| crystal | case | functional | remark | Mo 3d5/2 core-level binding energy (CLBE, Fermi-level reference, aligned to one measured peak) [eV] | molybdenum 3d5/2 core-electron binding energy shift (ΔCEBE) from the same level in the substrate [eV] |
|---|---|---|---|---|---|
| bare Mo(110) surface | surface Mo atom (bonded to 10 Mo, and to 2 C and Co of the adsorbate; 0.1 Å below the adsorbate-free surface's top heavy atom) beside intact adsorbed CoCp(CO)2, surface coverage 0.89 nm⁻² | RPBE ΔSCF on r2SCAN+rVV10 geometries | its lab check passed, but had no case like this | 227.49 | -0.40 |